Computed values

At the r²SCAN+rVV10 level, the band of the bend of SiH bonded to three Si (the lower in wavenumber of 2 such; 2 modes per cell) at the reacting site after the step Ge2H6(g) → GeH3* + GeH3* (at two bonded surface atoms (bare Ge and bare Ge)) on otherwise H-saturated Si(110) surface (computational cell 1.3 nm² in area) (remark: the product may have lower forms) shows a harmonic wavenumber of the band's lowest mode of 609 cm-1 and a harmonic wavenumber of the band's highest mode of 617 cm-1.
At the HSE06 level, a defect pair of manganese replacing gallium and fluorine replacing nitrogen in wurtzite gallium(III) nitride [P6₃mc] (charge -1, spin 5/2, about C1 symmetry, nucleus: Ga with 3 N at 2.00 to 2.06 Å, 3.08 Å from the atom with the most spin) (remark: the isotropic part lacks core polarization) shows a principal ⁶⁹Ga hyperfine value (smallest in size) of -7.58 MHz, a principal ⁶⁹Ga hyperfine value (middle in size) of -9.11 MHz and a principal ⁶⁹Ga hyperfine value (largest in size) of -9.78 MHz.
At the harmonic transition-state theory on RPBE//rev-vdW-DF2 level, the reaction H2O2* → 2 OH* on Rh(111) precovered with 1.3 hfac per nm² (1.57 nm² cell, hfac: hexafluoroacetylacetonate) (remark: the saddle is mainly another motion than the bond's breaking) shows a log10 of the backward rate constant in s⁻¹ (300 °C, per site at unit coverages) of -8.3.
According to r2SCAN, a free-standing 4.03 nm thick (110) film of OsAl [Pm-3m] (19 atomic layers) has a relaxed interlayer spacing (layers 1 and 2 from the top) of 2.119 Å, a relaxed interlayer spacing (layers 2 and 3 from the top) of 2.105 Å and a relaxed interlayer spacing (layers 3 and 4 from the top) of 2.121 Å.
According to PBE0-D3(BJ)/SMD//B3LYP-D4, the cleavage of the Hf–O bond by H₃PO₄ in water for the HfF₃-OHf(OH)₃ cluster model of HfO₂ (3 additional explicit water molecules, 1 M etchant, pathway in which the metal first binds the incoming group) (remark: this method missed its lab check; the change with temperature is unreliable; the metal has fewer neighbors than in many solids, so may react far more easily than its film; the metal may hold too few waters; ωB97M-V's barriers on metals are below measured ones; forms with a further bridge, which can be much lower, were left out) has a log10 of the Eyring rate per bond in s⁻¹ (80 °C, 1 mol/L of etchant) of 6.3 and a log10 of the Eyring rate per bond in s⁻¹ (160 °C, 1 mol/L of etchant) of 7.6.
According to LAK with a full core hole on r²SCAN geometries, an O atom (of a hydroxyl; neighbours Ga at 1.92 Å (which has 4 O), Ga at 1.95 Å (5 O); H at 0.993 Å; 0.99 Å from the defect) at interstitial H (charge +1; as a hydroxyl; nearest metals Ga at 2.3 Å, Ga at 2.4 Å, Ga at 2.7 Å, Ga at 2.9 Å and Ga at 3.0 Å) in amorphous Ga-Zn-O with Ga:Zn = 5:1 (remark: such values missed their lab check; a learned potential made the glass) has a shift of the onset of the O K-edge absorption (relative to the same atom without the defect) of 1.82 eV and a shift of the centroid of the O K-edge absorption (relative to the same atom without the defect) of 1.06 eV.
At the HSE06 on r²SCAN geometries level, a Ga atom (neighbours O at 1.80, 1.82, 1.85 and 1.92 Å; nearest metal Ga at 2.93 Å; 2.25 Å from the defect) at an O vacancy with one H 2.1 Å away (charge 0; as H on metal; the missing O was bonded to 3 Ga; the metals nearest to the vacant site are Ga at 1.1 Å, Ga at 1.8 Å, Ga at 3.0 Å, Ga at 3.5 Å and Ga at 3.7 Å) in a-Ga₂O₃ (remark: a learned potential made the glass; this form is never the stable one in HSE06) shows a net s spin on the atom (in its PAW sphere) of -0.001 electrons, a net p spin on the atom (in its PAW sphere) of -0.001 electrons and a net d spin on the atom (in its PAW sphere) of 0.003 electrons.
According to LAK on r²SCAN geometries, a Zn atom (bonded to 3 O; 3.40 Å from the defect) at an O vacancy holding two H (charge 0; as two H on metals; the missing O was bonded to 2 Ga and 1 Zn; nearest metals Zn at 1.7 Å, Ga at 1.9 Å, Ga at 2.1 Å, Ga at 3.1 Å and Zn at 3.3 Å) in In-Ga-Zn oxide (amorphous, 1:2:1 metal atomic ratio) (remark: such values missed their lab check; a learned potential made the glass) has a quadrupole coupling C_Q of ⁶⁷Zn of 55.3 MHz.